First-principles data

Sc$_{5}$Ti (Cmmm); r²SCAN; permittivity at 633 nm (ε1): 2.1; permittivity at 633 nm (ε2): 13
LaPtIn6 (P4/mmm); r²SCAN; permittivity at 633 nm (ε1): -2.3; permittivity at 633 nm (ε2): 28
ZrSi2 (Pnma); r²SCAN; permittivity at 633 nm (ε1): 6.5; permittivity at 633 nm (ε2): 24
YBCO (Ba2YCu3O7); r²SCAN; permittivity at 633 nm (ε1): 2.0; permittivity at 633 nm (ε2): 3.5
La$_{4}$PdAgAu$_{2}$ (R-3m); r²SCAN; permittivity at 633 nm (ε1): -1.6; permittivity at 633 nm (ε2): 15
Zn$_{8}$GaAl$_{6}$ (P-3); r²SCAN; permittivity at 633 nm (ε1): -47; permittivity at 633 nm (ε2): 28
Hf$_{3}$ZrZnGa$_{11}$ (P4mm); r²SCAN; permittivity at 633 nm (ε1): 11; permittivity at 633 nm (ε2): 36
TbCu4In (#216); r²SCAN; permittivity at 633 nm (ε1): -19; permittivity at 633 nm (ε2): 39
PdAuBi$_{2}$ (P-3m1); r²SCAN; permittivity at 633 nm (ε1): -14; permittivity at 633 nm (ε2): 18
TiPdAgIn (F-43m); r²SCAN; permittivity at 633 nm (ε1): 5.7; permittivity at 633 nm (ε2): 14
V$_{2}$RuGa (Immm); r²SCAN; permittivity at 633 nm (ε1): 7.7; permittivity at 633 nm (ε2): 28
Ti$_{2}$Co (Cmcm); r²SCAN; permittivity at 633 nm (ε1): 2.1; permittivity at 633 nm (ε2): 26
Ba$_{2}$PdSn$_{2}$ (C2/m); r²SCAN; permittivity at 633 nm (ε1): 3.7; permittivity at 633 nm (ε2): 16
YIr$_{3}$Si$_{2}$ (P6/mmm); r²SCAN; permittivity at 633 nm (ε1): 6.1; permittivity at 633 nm (ε2): 14
La$_{2}$Ag$_{3}$ZnAl$_{4}$ (P-4m2); r²SCAN; permittivity at 633 nm (ε1): -0.21; permittivity at 633 nm (ε2): 19
La$_{3}$Ru$_{2}$Pd$_{2}$Ge$_{4}$ (Immm); r²SCAN; permittivity at 633 nm (ε1): 5.1; permittivity at 633 nm (ε2): 13
NaHf2Te4 (P2/m); r²SCAN+rVV10; permittivity at 633 nm (ε1): 1.9; permittivity at 633 nm (ε2): 6.9
CaTi$_{2}$N$_{3}$ (Immm); r²SCAN; permittivity at 633 nm (ε1): 4.9; permittivity at 633 nm (ε2): 5.2
TiAl$_{3}$ (I4/mmm); r²SCAN; permittivity at 633 nm (ε1): 8.8; permittivity at 633 nm (ε2): 26
Ca$_{6}$Si$_{5}$N$_{2}$ (Pmmn); r²SCAN; permittivity at 633 nm (ε1): 11; permittivity at 633 nm (ε2): 6.2
ScNiRhIr (Pmmm); r²SCAN; permittivity at 633 nm (ε1): -5.4; permittivity at 633 nm (ε2): 18
Ca$_{3}$Ga$_{2}$Ge$_{2}$ (Immm); r²SCAN; permittivity at 633 nm (ε1): 13; permittivity at 633 nm (ε2): 12
LaScRh (P4/nmm); r²SCAN; permittivity at 633 nm (ε1): 5.0; permittivity at 633 nm (ε2): 15
Au$_{5}$In$_{2}$Sb$_{2}$ (P-1); r²SCAN; permittivity at 633 nm (ε1): -29; permittivity at 633 nm (ε2): 19